bare GaN(10-10), Cl atom (bonded to Ga of the surface) of reacted BCl3 (split into BCl2 (on N) and Cl (on Ga)), coverage 1.01 per nm²; PBEsol ΔSCF on r2SCAN+rVV10 geometries (remark: its lab check passed, but had no case like this; other products may be lower); core-level Cl 2p3/2 binding energy (from the vacuum level of the adsorbate-free surface, calibrated to one measured line): 202.95 eV
(0001) surface of β-Si3N4 with NH2 and NH coverages of 6.0 and 6.0 nm⁻², Cl atom (in Cl3Hf; bonded to Hf) of the adsorbed product of the step N-H* + HfCl4 → N-HfCl3* + HCl, coverage 0.67 × 10¹⁴ cm⁻²; r2SCAN ΔSCF on r2SCAN+rVV10 geometries (remark: its lab check passed, but had no case like this; the product may have lower forms); core-level Cl 2p3/2 binding energy (from the vacuum level of the adsorbate-free surface, calibrated to one measured line): 202.13 eV
bare, unpassivated NiSi(010) (space group No. 62, Pnma setting, b shortest), Cl atom (bonded to Ta, and to Si of the surface) of intact adsorbed TaCl5, coverage 0.89 × 10¹⁴ cm⁻²; r2SCAN ΔSCF on r2SCAN+rVV10 geometries (remark: its lab check passed, but had no case like this; the thin slab distorts; the surface is metastable, as it has a lower form; at best metastable, as a reacted form is lower); core-level Cl 2p3/2 binding energy (from the Fermi level, calibrated to one measured line): 199.41 eV
pristine monoclinic HfO2(-111), Cl atom (in ClMoO2; bonded to Mo) of the adsorbed product of the step MoO2Cl2 → MoO2Cl* + Cl*, coverage 0.76 × 10¹⁴ cm⁻²; PBEsol ΔSCF on r2SCAN+rVV10 geometries (remark: its lab check passed, but had no case like this; the product may have lower forms); core-level Cl 2p3/2 binding energy (from the vacuum level of the adsorbate-free surface, calibrated to one measured line): 204.91 eV
(2×2)-O_hcp/Ru(0001) at θ_O = 0.25, Cl atom (in C2H6ClSi; bonded to Si, and to Ru of the surface) of reacted SiMe2Cl2 (split into C2H6ClSi (on O and Ru) and Cl (on Ru)), coverage 0.99 × 10¹⁴ cm⁻²; RPBE ΔSCF on r2SCAN+rVV10 geometries (remark: its lab check passed, but had no case like this; other products may be lower); core-level Cl 2p3/2 binding energy (from the Fermi level, calibrated to one measured line): 199.56 eV
amorphous InGaZnO4 surface with OH at an areal density of 6.9 nm⁻², Cl atom (bonded to Al, and to Ga of the surface) of intact adsorbed AlCl3, coverage 0.86 × 10¹⁴ cm⁻²; r2SCAN ΔSCF on r2SCAN+rVV10 geometries (remark: its lab check passed, but had no case like this; one small patch, and a learned potential made the glass; the surface is metastable, as it has a lower form; a bond of the surface opens); core-level Cl 2p3/2 binding energy (from the vacuum level of the adsorbate-free surface, calibrated to one measured line): 204.04 eV
Cl/Si(100)-(2×1) (1 ML, one Cl per dimer atom), surface Cl atom (bonded to Si; level with the adsorbate-free surface's top heavy atom; one of 2 alike) beside reacted GaEt3 (split into C4H10ClGa (with Cl from the slab, with no bond to the surface) and C2H5 (on Si)), coverage 0.85 × 10¹⁴ cm⁻²; PBEsol ΔSCF on r2SCAN+rVV10 geometries (remark: its lab check passed, but had no case like this; other products may be lower); core-level Cl 2p3/2 binding energy (from the vacuum level of the adsorbate-free surface, calibrated to one measured line): 204.47 eV
uncovered (111) face of copper, Cl atom (in ClGa; bonded to Ga) of reacted GaCl3 (split into ClGa (on Cu) and 2 × Cl (on Cu)), coverage 1.14 × 10¹⁴ cm⁻²; PBEsol ΔSCF on r2SCAN+rVV10 geometries (remark: its lab check passed, but had no case like this; other products may be lower); core-level Cl 2p3/2 binding energy (from the Fermi level, calibrated to one measured line): 198.54 eV
bare Ir(111), Cl atom (in Cl5W; bonded to W, and to Ir of the surface; one of 4 alike) of reacted WCl6 (split into Cl5W (on Ir) and Cl (on Ir)), coverage 0.98 per nm²; r2SCAN ΔSCF on r2SCAN+rVV10 geometries (remark: its lab check passed, but had no case like this; other products may be lower); core-level Cl 2p3/2 binding energy (from the Fermi level, calibrated to one measured line): 198.22 eV
Mo(110), with half a layer of O in threefold hollows (2×1), Cl atom (in ClH2Si; bonded to Si) of reacted SiH2Cl2 (split into ClH2Si (on O) and Cl (on Mo)), coverage 0.89 per nm²; RPBE ΔSCF on r2SCAN+rVV10 geometries (remark: its lab check passed, but had no case like this; other products may be lower); core-level Cl 2p3/2 binding energy (from the Fermi level, calibrated to one measured line): 200.07 eV
gaseous aluminium trichloride (AlCl3), Cl atom (bonded to Al; one of 3 alike), isolated molecule; RPBE ΔSCF on r2SCAN+rVV10 geometries (remark: its lab check passed, but lacked some of these elements); core-level Cl 2p3/2 binding energy (from the vacuum level, calibrated to one measured line): 206.34 eV; core-level Cl 2p3/2 binding-energy shift (relative to Cl bonded to H in gaseous HCl): -1.05 eV
hydroxylated α-Al2O3(0001), with 15.3 bridging OH per nm², Cl atom (bonded to Al; accepting 2 H bonds from O; one of 3 alike) of intact adsorbed AlCl3, coverage 0.73 per nm²; r2SCAN ΔSCF on r2SCAN+rVV10 geometries (remark: its lab check passed, but had no case like this); core-level Cl 2p3/2 binding energy (from the vacuum level of the adsorbate-free surface, calibrated to one measured line): 203.70 eV
TiN(111) with a complete O monolayer at the would-be N positions and 1/3 ML of H bound to O, Cl atom (bonded to Ti of the surface) of adsorbed atomic Cl, coverage 1.08 × 10¹⁴ cm⁻²; r2SCAN ΔSCF on r2SCAN+rVV10 geometries (remark: its lab check passed, but had no case like this; an idealized termination; a bond of the surface opens; the hole is probably overscreened in this small cell); core-level Cl 2p3/2 binding energy (from the Fermi level, calibrated to one measured line): 199.33 eV
pristine NiAl (110) facet, Cl atom (in Cl5Si2; bonded to Si; one of 5 alike) of reacted Si2Cl6 (split into Cl5Si2 (on Ni) and Cl (on Al and Ni)), coverage 1.08 × 10¹⁴ cm⁻²; RPBE ΔSCF on r2SCAN+rVV10 geometries (remark: its lab check passed, but had no case like this; other products may be lower); core-level Cl 2p3/2 binding energy (from the Fermi level, calibrated to one measured line): 199.74 eV
pristine RuAl (110) facet, Cl atom (in Cl3Nb; bonded to Nb; Cl-Nb 2.31 Å) of reacted NbCl5 (split into Cl3Nb (on Al and Ru) and 2 × Cl (on Al and Ru)), coverage 1.00 × 10¹⁴ cm⁻²; r2SCAN ΔSCF on r2SCAN+rVV10 geometries (remark: its lab check passed, but had no case like this; other products may be lower); core-level Cl 2p3/2 binding energy (from the Fermi level, calibrated to one measured line): 198.29 eV
uncovered (111) face of aluminum, Cl atom (bonded to Hf; one of 2 alike) of intact adsorbed HfCl4, coverage 0.91 × 10¹⁴ cm⁻²; PBEsol ΔSCF on r2SCAN+rVV10 geometries (remark: its lab check passed, but had no case like this); core-level Cl 2p3/2 binding energy (from the Fermi level, calibrated to one measured line): 198.63 eV
amorphous SiO2 surface with OH at an areal density of 4.1 nm⁻², Cl atom (in C3H7Cl2Si; bonded to Si; one of 2 alike) of the adsorbed product of the step O-H* + Si(nPr)Cl3 → O-Si(nPr)Cl2* + HCl, coverage 0.69 × 10¹⁴ cm⁻²; HSE06 ΔSCF on r2SCAN+rVV10 geometries (remark: its lab check passed, but had no case like this; one small patch, and a learned potential made the glass; the surface is metastable, as it has a lower form; the product may have lower forms); core-level Cl 2p3/2 binding energy (from the vacuum level of the adsorbate-free surface, calibrated to one measured line): 205.78 eV
bare C54-TiSi2(001), Cl atom (in Cl2HSi; bonded to Si, and to Ti of the surface; one of 2 alike) of reacted SiHCl3 (split into Cl2HSi (on Si and Ti) and Cl (on Ti)), coverage 0.64 per nm²; PBEsol ΔSCF on r2SCAN+rVV10 geometries (remark: its lab check passed, but had no case like this; the thin slab distorts; the surface is metastable, as it has a lower form; other products may be lower); core-level Cl 2p3/2 binding energy (from the Fermi level, calibrated to one measured line): 200.15 eV
chlorinated rutile TiO2(110), with 2.6 terminal Cl and 2.6 bridging Cl per nm², surface Cl atom (bonded to 2 Ti; 0.6 Å below the surface's top heavy atom; one of 3 alike); r2SCAN ΔSCF on r2SCAN+rVV10 geometries (remark: its lab check passed, but had no case like this); core-level Cl 2p3/2 binding energy (from the vacuum level, calibrated to one measured line): 204.72 eV
zinc-blende ZnS(110), with one H2S for each top Zn, a third of them split into SH and H, Cl atom (in Cl3Hf; bonded to Hf; one of 3 alike) of the adsorbed product of the step S-H* + HfCl4 → S-HfCl3* + HCl, coverage 0.82 per nm²; PBEsol ΔSCF on r2SCAN+rVV10 geometries (remark: its lab check passed, but had no case like this; the surface is metastable, as it has a lower form; the product may have lower forms); core-level Cl 2p3/2 binding energy (from the vacuum level of the adsorbate-free surface, calibrated to one measured line): 203.41 eV
F/AlN(0001) at θ = 0.75 F per surface Al, Cl atom (bonded to Al of the surface) of reacted AlCl3 (split into AlCl2 (on Al and F) and Cl (on Al)), coverage 1.00 × 10¹⁴ cm⁻²; r2SCAN ΔSCF on r2SCAN+rVV10 geometries (remark: its lab check passed, but had no case like this; the slab has an unscreened polarization field; the slab's own field lowers the top's lines by roughly 0.55 eV against the substrate's; other products may be lower); core-level Cl 2p3/2 binding energy (from the vacuum level of the adsorbate-free surface, calibrated to one measured line): 204.55 eV
bare W(110), Cl atom (bonded to Si, and to W of the surface) of intact adsorbed SiMe3Cl, coverage 0.88 per nm²; PBEsol ΔSCF on r2SCAN+rVV10 geometries (remark: its lab check passed, but had no case like this; at best metastable, as a reacted form is lower); core-level Cl 2p3/2 binding energy (from the Fermi level, calibrated to one measured line): 199.90 eV
Si-terminated bare CoSi2(111) surface (outermost trilayer Si-Co-Si), Cl atom (bonded to Al, and to Si of the surface) of intact adsorbed AlMe2Cl, coverage 0.91 × 10¹⁴ cm⁻²; r2SCAN ΔSCF on r2SCAN+rVV10 geometries (remark: its lab check passed, but had no case like this; at best metastable, as a reacted form is lower); core-level Cl 2p3/2 binding energy (from the Fermi level, calibrated to one measured line): 198.86 eV
gaseous chloromethane (CH3Cl), Cl atom (bonded to C), isolated molecule; HSE06 ΔSCF on r2SCAN+rVV10 geometries; core-level Cl 2p3/2 binding energy (from the vacuum level, calibrated to one measured line): 206.26 eV; core-level Cl 2p3/2 binding-energy shift (relative to Cl bonded to H in gaseous HCl): -1.13 eV